crystal; space group; case; functional; remark; result
amorphous In-Zn mixed oxide with a molar In-to-Zn ratio of 2:1; -; Zn atom (bonded to 5 O at 1.96 to 2.19 Å), undefected host, quenched structure no. 4; HSE06 on r2SCAN geometries; "such values missed their lab check; a learned potential made the glass"; ⁶⁷Zn quadrupole coupling constant (C_Q) -19.0 MHz
gallium- and vanadium-doped TiO2 anatase (1 Ga and 1 V in place of titanium in 16 formula units); -; lowest-energy config. found, stress σ = 0; HSE06 on r2SCAN+rVV10 geometries; "the same calculation in r2SCAN+rVV10 missed its lab check; these methods wrongly put other TiO2 phases below rutile"; energy relative to rutile -65.9 meV per formula unit
individual Al ad-atom on Al(111) whose topmost layer has one in four atoms replaced by Zr; -; -; r2SCAN+rVV10; "not checked against measurements; the added element's arrangement is assumed"; activation energy for adatom hopping along the easiest direction 0.216 eV
HfZrO4; Pc; complex formed by Zr-site Al and Zr-site Al (AlZr–AlZr), polar orthorhombic phase, Hf and Zr in alternate (001) planes, charge -1, spin 1/2, about C1 symmetry, nucleus: O with 1 Al at 1.87 Å and 1 Hf at 2.21 Å, with the most spin; HSE06; this charge is never the stable one; "isotropic hyperfine interaction with the oxygen-17 nucleus -48.8 MHz; uniaxial hyperfine constant b of the oxygen-17 nucleus (A∥ = a + 2b) -116 MHz; electric quadrupole interaction constant eQV_zz/h of O-17 -12.4 MHz; asymmetry of the EFG tensor 0.50; spin density integrated over the atom's Voronoi cell 0.749 electrons; l = 0 projected spin population in the atom's PAW sphere 0.012 electrons"
atomic H adsorbed on Al/Co-terminated CoAl(110) precovered with 6.6 Cl per nm²; -; 0.91 nm² cell; rev-vdW-DF2; -; "shortest adsorbate-to-substrate H–Co bond distance 1.66 angstrom; shortest adsorbate-to-substrate H–Al bond distance 1.82 angstrom"
amorphous In-Ga mixed oxide with a molar In-to-Ga ratio of 1:5; -; "Ga atom (neighbours O at 1.87, 1.93, 1.97 and 2.02 Å; H at 1.67 Å; nearest metal Ga at 2.82 Å; 1.67 Å from the defect) at an O vacancy with two H 3.9 and 4.1 Å away (charge 0; as two H on metals; the missing O was bonded to 3 Ga; the metals nearest to the vacant site are Ga at 2.1 Å, Ga at 2.1 Å, Ga at 2.8 Å, Ga at 2.9 Å and Ga at 2.9 Å)"; r2SCAN ΔSCF; "not checked against measurements; a learned potential made the glass; includes a lasting rearrangement of the glass"; ΔEB(Ga 2p) with respect to the pristine-film Ga average -0.26 eV
amorphous In-Ga mixed oxide with a molar In-to-Ga ratio of 3:1; -; "13 O atoms (those within 4 Å of the defect) at interstitial H (charge -1; as H on metal; nearest metals Ga at 1.7 Å, In at 2.3 Å, Ga at 2.9 Å, Ga at 3.2 Å and In at 3.3 Å)"; r2SCAN; "not checked against measurements; a learned potential made the glass; usually not the lowest form at this charge; without the cell's charged background, about 0.2 eV higher per unit of positive charge"; average initial-state O 1s BE shift vs. the same atoms in the defect-free cell -0.13 eV
reaction Ru(CH2CHCH2)2(cod)* → Ru(CH2CHCH2)(CH2CHCH)(cod)* + H* on Ru(0001) precovered with 7.5 NH per nm²; -; 1.59 nm² cell, cod: 1,5-cyclooctadiene; RPBE//rev-vdW-DF2; "the layer has a lower arrangement that the search missed; it binds differently on the clean surface"; TS energy shift, covered minus clean surface, gas-referenced 0.93 eV
transition state of the gas-phase protolysis MoO2(acac)2 + HCOOH → MoO2(HCOO)(acac) + Hacac; -; "singlet path; Hacac: acetylacetone (enol), acac: acetylacetonate"; ωB97X-D3(BJ); -; "interatomic distance R(H-O) of the incipient bond 1.19 angstrom; Mayer bond index for the forming H-O bond 0.53"
Ir(CH2CHCH2) on the Si-terminated IrSi(011) surface (axes b < a < c) with a precoverage of 15.3 Si per nm²; -; slab area 1.57 × 10⁻¹⁴ cm² per cell; rev-vdW-DF2; "the surface itself rearranges; an adsorbed state may be short-lived; the layer is metastable"; "net adsorbate charge (Bader partitioning of the electron density) -1.63 e; work function shift upon adsorption -0.22 eV; highest unscaled harmonic adsorbate frequency ω_max 3100 cm⁻¹"
reaction Ni(CO)4* → Ni(CO)3* + CO* on Ni-terminated δ-Ni2Si(100) (axes b < a < c) precovered with 22.9 Ni per nm²; -; slab area 1.05 × 10⁻¹⁴ cm² per cell; harmonic transition-state theory on optB88-vdW//rev-vdW-DF2; "the same calculation in rev-vdW-DF2 missed its lab check on clean surfaces' barriers; may be too fast, as any rise to the separated fragments isn't counted"; log10 of the reactive sticking coefficient at 300 °C 0.0
substitutional C on the Si site with added F near the SiO2/4H-SiC{0001} interface; -; in the 4H-SiC, 5.8 Å away from interface 1 with SiO2, Si face (0001); TASK; "one site in one model; a metastable level in HSE06; includes a wider rearrangement of the stack; the same calculation in HSE06 missed its lab check"; "+3/+2 trap level above the valence band edge of 4H-SiC 0.86 eV; +2/+1 trap level above the valence band edge of 4H-SiC 0.47 eV"
diamond cubic Si; Fd-3m; Au on Si's site next to S on Si's site, net spin 1 μB at charge 0 and 0 μB at charge -1; r2SCAN; "from an extrapolated curve; such barriers missed their lab check, and real ones can be far lower"; "Marcus barrier for electron capture in charge state 0 0.03 eV; ΔEb for hole capture, q = -1 (classical, from potential energy curves along the configuration coordinate) 0.90 eV; Marcus-theory energy barrier to hole capture, initial charge -1 0.99 eV"
hydrogenated amorphous silicon carbonitride (a-SiCN:H, 21 at.% H, Si46N32C26H28 cell); -; reaction Si-N + HCl → Si-Cl + H-N of one molecule with one Si-N bond, reaction at one 1.79 Å bond selected for a low product state, where the attacked Si has 1 H and 3 N ligands and the departing N binds 3 Si at 89° and 120° to that bond; rev-vdW-DF2 on r2SCAN+rVV10 geometries; "not checked against measurements; the glass is a bond-switching model; this glass's gap and easiest reactions may be those of defects"; insertion energy of the intact molecule from the gas phase to a site beside the bond in the empty glass -0.59 eV
zinc-blende AlAs; F-43m; Te on As's site, charge +1; r2SCAN; -; "4-atom average of the Al net atomic charge (Bader) at 2.7 Å from the defect center 1.97 e; 12-atom average of the As net atomic charge (Bader) at 4.1 Å from the defect center -1.99 e"
amorphous mixed oxide of indium, gallium and zinc in the atomic proportions 1:2:1; -; "O atom (bonded to 3 In and 1 Ga; 2.51 Å from the defect) at an O vacancy with one H 2.3 Å away (charge -1; as H on metal; the missing O was bonded to 1 In, 2 Ga and 1 Zn; the metals nearest to the vacant site are Ga at 1.6 Å, In at 1.7 Å, Ga at 2.5 Å, Zn at 2.6 Å and In at 3.7 Å)"; r2SCAN; "not checked against measurements; a learned potential made the glass; metals trap two of the electrons, and in HSE06 such forms are almost never as stable as charge +1; without the cell's charged background, about 0.2 eV higher per unit of positive charge; with the core hole its sign may differ"; "initial-state oxygen 1s core-electron binding energy minus its mean value in the film without defects 0.57 eV; initial-state ΔBE(O 1s) vs. the same atom without the defect -0.19 eV"
free-standing (11-20) film of hexagonal La2O3, space group P-3m1, 8 cation layers thick; -; orientation given for a 3.9 × 3.9 × 6.1 Å bulk cell, each surface carrying 2 adsorbed H2O per 41 Å²; PBEsol on r2SCAN+rVV10 geometries; the same calculation in r2SCAN+rVV10 missed its lab check; "surface energy (mean of both faces, relative to the crystal and free H2O at 0 K) -0.04 J/m^2; adsorption energy per H2O relative to the bare film (negative if favorable) -1.440 eV"
perovskite CaTiO3 with 6 Ca replaced by Sr and 6 Ti by Hf in a supercell of 8 formula units; -; single SQS, zero stress, space group P1; PBEsol; not checked against measurements; Gamma-point frequency of the top optical branch (40-atom cell, nonanalytic term omitted) 817 cm⁻¹
alpha-Al2O3; -; Al-site C (CAl), μ_tot(q = -1) = 0 μB, μ_tot(q = -2) = 1 μB, q = -1 in a metastable atomic configuration; HISS; "it has rearranged away from the named sites; one charge is never the lowest (negative U); such values missed their lab check"; "vertical emission energy for radiative capture of an electron by the defect in charge state -1 0.94 eV; optical ionization energy (vertical) for electron detrapping from charge -2 6.11 eV; vertical PL energy, valence band hole captured by the defect at q = -2 3.34 eV; E_abs for hole photoemission to the valence band from q = -1 (vertical) 8.50 eV"
4H-polytype SiC(0001) otherwise covered by H; -; reaction H(g) + NH2* → NH* + H2(g) (abstraction by a radical) at a surface Si atom, H* on an Si next to the site, 0.98 nm² cell; transition-state theory on rev-vdW-DF2//r2SCAN+rVV10; r2SCAN+rVV10 missed its lab check on barriers; "log10 of the reaction rate per free site in s⁻¹ from the gas at 1 Torr and 1100 °C 3.8; log10 of the reaction rate per free site in s⁻¹ from the gas at 1 Torr and 1350 °C 4.0; log10 of the reaction rate per free site in s⁻¹ from the gas at 1 Torr and 1600 °C 4.2"
(10-14) surface of MnCl2; -; reaction MnBr2* → Mn vacancy + MnBr2(g) at a top Mn atom (originally bonded to 5 Cl), periodic surface cell, 1.58 nm² in area; ωB97M-V//r2SCAN+rVV10; not checked against measurements; ΔE_des of the etch product 3.08 eV
polar Pca2₁ phase of ZrO2 with 6.25 cat.% Zn and 6.25 cat.% W; -; zero external stress, one Zr28Zn2W2O64 SQS supercell, one domain, index 1 for the long axis and 3 for the polar axis, pointing along P relative to fluorite; r2SCAN+rVV10; not checked against measurements; "piezoelectric coefficient d33 -2.6 pm/V; piezoelectric coefficient d31 -5.7 pm/V; piezoelectric coefficient d32 -3.1 pm/V; piezoelectric coefficient d15 -4.1 pm/V; piezoelectric coefficient d24 9.5 pm/V; piezoelectric strain coefficient d33,f of a laterally clamped film, along c -5.07 pm/V"
monoclinic HfO2; P21/c; complex formed by Hf-site Al and Hf-site Sc (AlHf–ScHf), charge -1, spin 1/2, about C1 symmetry, nucleus: O with 1 Al at 1.87 Å, 1 Hf at 2.12 Å and 1 Sc at 2.76 Å, with the most spin; HSE06; this charge is never the stable one; "oxygen-17 hyperfine interaction tensor eigenvalue closest to zero 45.4 MHz; intermediate-magnitude principal value of the ¹⁷O hyperfine tensor 46.2 MHz; largest-magnitude principal value of the ¹⁷O hyperfine tensor -248 MHz; core contribution to the ¹⁷O Fermi contact term 84.0 MHz"
an O vacancy in amorphous In-Sn oxide (In:Sn = 1:1); -; mean over sites; r2SCAN; "a learned potential made the glass; not checked against measurements; the RPA puts such levels lower in energy; some of its traps are shallow in r2SCAN, and may ionise in a larger cell"; "Ec − ε(0/2+) -0.52 eV; E_CBM − ε(+2/0), with any energy-lowering hop made in each charge state -0.65 eV; E_CBM − E(+2/0) with both charge states at the same site -0.30 eV"
interstitial Ni in amorphous Zn2SiO4; -; defect charge 0, ensemble average over cells; DD-PBE0 on r2SCAN geometries; "not checked against measurements; a learned potential made the glass; an electronic state is unsure; charge or spin leaves the guest in some cells"; diffusion barrier for 10 Å of travel starting at the global-minimum site 1.97 eV
V_O near the orthorhombic HfO2(100)/amorphous Al2O3 interface; -; depth 2.8 Å in o-HfO2 (from interface 2), 4-fold Hf-coordinated site; HSE06; "one site in one model; this method missed its lab check; includes rebonding"; "vertical level for charge -1 → -2 above the VBM of orthorhombic HfO2 6.14 eV; E_rel (q: -1 → -2, after the vertical transition) 0.56 eV; vertical level for charge -2 → -1 above the VBM of orthorhombic HfO2 4.56 eV; E_rel (q: -2 → -1, after the vertical transition) 1.03 eV; mass-weighted displacement ΔQ between charge states -1 and -2 6.8 amu^½ Å"
amorphous mixed oxide of indium, gallium and zinc in the atomic proportions 1:3:2; -; "O atom (neighbours Zn at 1.86 Å (which has 2 O), Ga at 1.87 Å (5 O), Zn at 1.97 Å (4 O); 1.79 Å from the defect) at an O vacancy with one H 3.9 Å away (charge 0; as H on metal; the missing O was bonded to 2 Ga and 1 Zn; the metals nearest to the vacant site are Zn at 1.4 Å, Ga at 1.9 Å, Ga at 2.3 Å, Zn at 3.1 Å and Zn at 3.7 Å)"; HSE06 on r2SCAN geometries; "a learned potential made the glass; this form is never the stable one in HSE06"; "site-projected s spin magnetisation (PAW sphere) 0.004 electrons; p-electron spin moment of the atom within its PAW sphere 0.066 electrons"
barium-doped Hf0.5Zr0.5O2 in the polar Pca2_1 phase, Ba on 6.25% of cation sites with compensating V_O on 3.12% of O sites; -; 0% biaxial strain relative to the polar phase's (001) plane, lowest-energy orientation for this phase, one Hf15Zr15Ba2O62 SQS cell; r2SCAN+rVV10; -; "effective coordination number around Ba 6.8; average bond distance of Ba to its bonded neighbors 2.607 angstrom; effective coordination number around Hf 6.6; average bond distance of Hf to its bonded neighbors 2.127 angstrom; effective coordination number around Zr 6.4; average bond distance of Zr to its bonded neighbors 2.138 angstrom"
amorphous In-Zn mixed oxide with a molar In-to-Zn ratio of 5:1; -; "O atom (bonded to 3 In and 1 Zn; 1.63 Å from the defect) at an O vacancy holding two H (charge 0; as two H on metals; the missing O was bonded to 3 In; nearest metals In at 1.8 Å, In at 2.2 Å, In at 2.3 Å, In at 3.1 Å and In at 3.3 Å)"; r2SCAN; "not checked against measurements; a learned potential made the glass; includes a lasting rearrangement of the glass; with the core hole its sign may differ"; "initial-state oxygen 1s core-electron binding energy minus its mean value in the film without defects 0.66 eV; initial-state ΔBE(O 1s) vs. the same atom without the defect 0.22 eV"
zircon-type HfSiO4; -; O-site F (FO), net magnetization 1 μB (q = 0), 0 μB (q = -1); HSE06; "one charge is never the lowest (negative U); such energies were too low in their lab check"; "vertical emission energy for radiative capture of an electron by the defect in charge state 0 0.59 eV; optical ionization energy (vertical) for electron detrapping from charge -1 4.35 eV; vertical PL energy, valence band hole captured by the defect at q = -1 2.90 eV; E_abs for hole photoemission to the valence band from q = 0 (vertical) 6.65 eV"
orthorhombic GeSe; -; interstitial Pt (Pt_i); DD-RSH-CAM; this charge state isn't settled; "r_min(Pt–Ge), charge state q = +2 2.41 angstrom; r_min(Pt–Se), charge state q = 0 2.39 angstrom"
TiSi2; Cmcm; phosphorus trapped by the silicon vacancy, energetically preferred Si site, 2 Si and 6 Ti in the coordination shell of P; r2SCAN; rough, from a coarse k-mesh; defect relaxation volume -1.2 Å3